Simulation summary

Calculations on an extra Ta atom in amorphous Si2N2O (charge 0, mean over cells) with r2SCAN+rVV10 on r2SCAN geometries (remark: not checked against measurements; a learned potential made the glass; a lower path may be missing; a saddle is unconfirmed; the guest binds to a flaw of the glass in some cells) yield an energy barrier to migrate 10 Å from the most stable site of 5.34 eV.
Calculations on one W interstitial in phosphorus-doped silica glass with one P per eight Si (charge 0, mean over cells) with HSE06 on r2SCAN geometries (remark: not checked against measurements; the glass is a bond-switching model; a lower path may be missing) yield an energy barrier to migrate 10 Å from the most stable site of 4.60 eV.
Calculations on amorphous GeSe with one added Na atom (charge +1, mean over cells) with PBEsol on r2SCAN geometries (remark: not checked against measurements; a learned potential made the glass) yield an energy barrier to migrate 10 Å from the most stable site of 0.66 eV.
With PBEsol on r2SCAN geometries, we obtain for an extra Ir atom in amorphous Y2Si2O7 (charge +1, mean over cells) (remark: not checked against measurements; a learned potential made the glass; a lower path may be missing) an energy barrier to migrate 10 Å from the most stable site of 2.84 eV.
Calculations on amorphous Zr₂Al₂O₇ with one added Ni atom (charge +2, mean over cells) with r2SCAN+rVV10 on r2SCAN geometries (remark: not checked against measurements; a learned potential made the glass) yield an energy barrier to migrate 10 Å from the most stable site of 2.72 eV.
With r2SCAN+rVV10 on r2SCAN geometries, we obtain for amorphous Na₂Si₂O₅ with one added Mo atom (charge 0, mean over cells) (remark: not checked against measurements; a learned potential made the glass; a lower path may be missing; a saddle is unconfirmed; an electronic state is unsure) an energy barrier to migrate 10 Å from the most stable site of 3.83 eV.
Calculations on amorphous HfSiO₄ with one added Ti atom (charge 0, mean over cells) with r2SCAN meta-GGA (remark: not checked against measurements; a learned potential made the glass; charge or spin leaves the guest in some cells) yield an energy barrier to migrate 10 Å from the most stable site of 2.13 eV.
Calculations on amorphous InGaZnO₄ with one added Ge atom (charge +4, mean over cells) with DD-PBE0 on r2SCAN geometries (remark: not checked against measurements; a learned potential made the glass; a lower path may be missing) yield an energy barrier to migrate 10 Å from the most stable site of 4.13 eV.
With DD-PBE0 on r2SCAN geometries, we obtain for an extra W atom in porous organosilicate glass (SiCOH) with two methyl groups to three Si (charge +1, mean over cells) (remark: not checked against measurements; the glass is a bond-switching model; a saddle is unconfirmed; an electronic state is unsure; a lower path may be missing) an energy barrier to migrate 10 Å from the most stable site of 2.66 eV.
Calculations on an extra Mn atom in organosilicate glass (SiCOH) with one methyl group to each Si (charge 0, mean over cells) with r2SCAN meta-GGA (remark: not checked against measurements; the glass is a bond-switching model; an electronic state is unsure) yield an energy barrier to migrate 10 Å from the most stable site of 2.26 eV.
Calculations on amorphous HfO₂ with one added La atom (charge +3, mean over cells) with DD-PBE0 on r2SCAN geometries (remark: not checked against measurements; a learned potential made the glass; a lower path may be missing) yield an energy barrier to migrate 10 Å from the most stable site of 5.97 eV.
With r2SCAN+rVV10 on r2SCAN geometries, we obtain for amorphous Y₂O₃ with one added Ni atom (charge +1, mean over cells) (remark: not checked against measurements; a learned potential made the glass; a lower path may be missing) an energy barrier to migrate 10 Å from the most stable site of 2.54 eV.
Calculations on an extra Ir atom in organosilicate glass (SiCOH) with one methyl group to three Si (charge +1, mean over cells) with PBEsol on r2SCAN geometries (remark: not checked against measurements; the glass is a bond-switching model; a saddle is unconfirmed; a lower path may be missing; an electronic state is unsure) yield an energy barrier to migrate 10 Å from the most stable site of 4.24 eV.
With r2SCAN+rVV10 on r2SCAN geometries, we obtain for amorphous ZrSiO₄ with one added Rh atom (charge +1, mean over cells) (remark: not checked against measurements; a learned potential made the glass) an energy barrier to migrate 10 Å from the most stable site of 1.89 eV.
With PBEsol on r2SCAN geometries, we obtain for Ag dissolved interstitially in amorphous silicon nitride SiN:H with 20% H (charge +1, mean over cells) (remark: not checked against measurements; the glass is a bond-switching model; the guest binds to a flaw of the glass in some cells) an energy barrier to migrate 10 Å from the most stable site of 1.09 eV.
With PBEsol on r2SCAN geometries, we obtain for amorphous TiO₂ with one added Ge atom (charge +4, mean over cells) (remark: not checked against measurements; a learned potential made the glass; a lower path may be missing) an energy barrier to migrate 10 Å from the most stable site of 2.70 eV.
With r2SCAN+rVV10 on r2SCAN geometries, we obtain for amorphous Al₂SiO₅ with one added Rh atom (charge +1, mean over cells) (remark: not checked against measurements; a learned potential made the glass; an electronic state is unsure) an energy barrier to migrate 10 Å from the most stable site of 1.77 eV.
With HSE06 on r2SCAN geometries, we obtain for an interstitial W in 42% H a-SiC:H (charge 0, mean over cells) (remark: not checked against measurements; the glass is a bond-switching model; a lower path may be missing; an electronic state is unsure; a saddle is unconfirmed) an energy barrier to migrate 10 Å from the most stable site of 7.73 eV.
With HSE06 on r2SCAN geometries, we obtain for amorphous Ta₂O₅ with one added Sn atom (charge +2, mean over cells) (remark: not checked against measurements; a learned potential made the glass) an energy barrier to migrate 10 Å from the most stable site of 2.79 eV.
With r2SCAN+rVV10 on r2SCAN geometries, we obtain for an interstitial Ag atom in a-SiOₓ (x = 1.5) (charge 0, mean over cells) (remark: not checked against measurements; the glass is a bond-switching model; charge or spin leaves the guest in some cells) an energy barrier to migrate 10 Å from the most stable site of 1.09 eV.
With DD-PBE0 on r2SCAN geometries, we obtain for an added nickel atom in amorphous SiO₂ with OH/Si = 1/6 (charge 0, mean over cells) (remark: not checked against measurements; the glass is a bond-switching model; a lower path may be missing) an energy barrier to migrate 10 Å from the most stable site of 2.32 eV.
Calculations on amorphous Ga₂O₃ with one added La atom (charge +3, mean over cells) with HSE06 on r2SCAN geometries (remark: not checked against measurements; a learned potential made the glass) yield an energy barrier to migrate 10 Å from the most stable site of 3.63 eV.
Calculations on amorphous GeS₂ with one added Rh atom (charge 0, mean over cells) with HSE06 on r2SCAN geometries (remark: not checked against measurements; a learned potential made the glass; the guest binds to a flaw of the glass in some cells; a lower path may be missing; the glass settles at the lowest site, which raises the barrier) yield an energy barrier to migrate 10 Å from the most stable site of 2.08 eV.
With r2SCAN meta-GGA, we obtain for an extra Bi atom in amorphous La2O3 (charge +1, mean over cells) (remark: not checked against measurements; a learned potential made the glass; a lower path may be missing; a saddle is unconfirmed; the glass settles at the lowest site, which raises the barrier) an energy barrier to migrate 10 Å from the most stable site of 6.67 eV.
Calculations on an extra Nb atom in hydrogenated amorphous silicon carbonitride (SiCN:H) with 39% H (charge 0, mean over cells) with r2SCAN meta-GGA (remark: not checked against measurements; the glass is a bond-switching model; a saddle is unconfirmed; a lower path may be missing; charge or spin leaves the guest in some cells) yield an energy barrier to migrate 10 Å from the most stable site of 4.13 eV.
With r2SCAN meta-GGA, we obtain for an extra Rh atom in amorphous Ge2As3Se5 (charge +1, mean over cells) (remark: not checked against measurements; a learned potential made the glass; the guest binds to a flaw of the glass in some cells; may be too low, as a lower state was found; a lower path may be missing) an energy barrier to migrate 10 Å from the most stable site of 1.71 eV.
Calculations on an interstitial Ca atom in amorphous hydrogenated silicon carbonitride, a-SiCN:H, containing 21 at.% H (charge 0, mean over cells) with r2SCAN+rVV10 on r2SCAN geometries (remark: not checked against measurements; the glass is a bond-switching model; the guest binds to a flaw of the glass in some cells; may be too low, as a lower state was found) yield an energy barrier to migrate 10 Å from the most stable site of 3.17 eV.
Calculations on amorphous Al₃O₃N with one added Ca atom (charge +2, mean over cells) with PBEsol on r2SCAN geometries (remark: not checked against measurements; a learned potential made the glass; the glass settles at the lowest site, which raises the barrier) yield an energy barrier to migrate 10 Å from the most stable site of 2.80 eV.
Calculations on an extra Ta atom in fluorosilicate glass (SiOF) with 7% F (charge +1, mean over cells) with r2SCAN meta-GGA (remark: not checked against measurements; the glass is a bond-switching model; a saddle is unconfirmed; a lower path may be missing; an electronic state is unsure) yield an energy barrier to migrate 10 Å from the most stable site of 3.59 eV.
Calculations on one additional La atom in a densified amorphous SiO₂ network (charge +1, mean over cells) with HSE06 on r2SCAN geometries (remark: not checked against measurements; the glass is a bond-switching model) yield an energy barrier to migrate 10 Å from the most stable site of 3.32 eV.
With r2SCAN+rVV10 on r2SCAN geometries, we obtain for amorphous ZnSnO₃ with one added Mo atom (charge +5, mean over cells) (remark: not checked against measurements; a learned potential made the glass; charge or spin leaves the guest in some cells; a saddle is unconfirmed; a lower path may be missing) an energy barrier to migrate 10 Å from the most stable site of 7.75 eV.
With DD-PBE0 on r2SCAN geometries, we obtain for amorphous ZrO₂ with one added Y atom (charge +3, mean over cells) (remark: not checked against measurements; a learned potential made the glass; a lower path may be missing) an energy barrier to migrate 10 Å from the most stable site of 4.63 eV.